HfO2 (Pca21), interstitial H next to interstitial O, charge -3, C1 symmetry, atom: the defect's O, with 3 Hf, 4 O and 1 H as neighbours by DFT (r2SCAN) => single-atom spring constant k$_{max}$ along the stiffest direction with all other atoms clamped 26.7 eV/Å², second-largest eigenvalue of the single-atom Hessian (all other atoms frozen) 21.6 eV/Å², lowest eigenvalue of the single-atom Hessian (all other atoms frozen) 12.7 eV/Å²
molybdenum replacing one titanium atom 4.6 Å below the C54 TiSi$_{2}$(131) surface terminated by silicon and titanium, unit cell with a < b < c by rev-vdW-DF2 (remark: this method missed its lab check on pure metals) => substitutional energy of Mo at the Ti site (μ_Mo and μ_Ti from the pure solids) 0.23 eV
isolated TiO$_{2}$(101) slab of 6 cation layers cleaved from bulk anatase (I41/amd), 2x1 cell, bare film, Al-doped at 1 Ti sites with 1 interstitial H, cell area 39 Å², dopants in the 2nd cation layer by one-shot HSE06 on r2SCAN+rVV10 orbitals and geometries (remark: not checked against measurements; one-shot gaps come out too wide in this compound; the k-mesh can miss a band edge) => EA (surface nearest the dopants) 4.09 eV, electron affinity (E$_{vac}$ − E$_{C}$), far face 4.22 eV, calculated band gap (counting any surface states) 4.17 eV
Pca2₁ Hf$_{0.25}$Zr$_{0.75}$O$_{2}$ with 6.25% Ca on cation sites, compensated by vacancies on 3.12% of O sites, fully relaxed, one Zr$_{23}$Hf$_{7}$Ca$_{2}$O$_{62}$ SQS, lowest unconstrained polarization switching pathway found for 32 f.u. by DFT (PBEsol) (remark: not checked against measurements) => polarization switching barrier 28.0 meV per formula unit